At the r²SCAN+rVV10 level, MgPdBr6 (Fdd2) shows a magnetic moment of 0.00 μB per atom. According to DFT (r2SCAN), Pt3Hg (I4/mmm) has a magnetic moment of 0.00 μB per atom. According to DFT (r2SCAN), TmMn6GaGe5 (I-4m2) (remark: 4f moments left out) has a magnetic moment of 0.00 μB per atom. At the DFT (r2SCAN) level, Mn3Co6Ge2As (I4/mmm) shows a magnetic moment of 1.33 μB per atom. According to DFT (PBE), Cs4RbGdTe4 (I222) has a magnetic moment of 0.70 μB per atom. According to DFT (PBE), Li5Co2H13 (R-3) has a magnetic moment of 0.00 μB per atom. At the DFT (r2SCAN) level, CuZn2GaSe4 (Pmn21) shows a magnetic moment of 0.00 μB per atom. According to DFT (r2SCAN), LiSnTe2 (I4_1/amd) has a magnetic moment of 0.00 μB per atom. At the r²SCAN+U level, CoVO3 (Cc) shows a magnetic moment of 0.40 μB per atom. At the r²SCAN+rVV10 level, Zn(OH)2 (Pmn2_1) shows a magnetic moment of 0.00 μB per atom. At the DFT (r2SCAN) level, CsIF8 (I4mm) shows a magnetic moment of 0.00 μB per atom. According to DFT (r2SCAN), CsPH2 (Amm2) has a magnetic moment of 0.00 μB per atom. According to r²SCAN+D4, NbI2Cl (C2/m) has a magnetic moment of 0.00 μB per atom. At the r²SCAN+U level, Ra2NdFeO5 (Ima2) (remark: 4f moments left out) shows a magnetic moment of 0.00 μB per atom. According to DFT (r2SCAN), CuMn2F6 (P321) has a magnetic moment of 0.63 μB per atom. According to hybrid DFT (HSE06), wurtzite MnO has a magnetic moment of 0.00 μB per atom.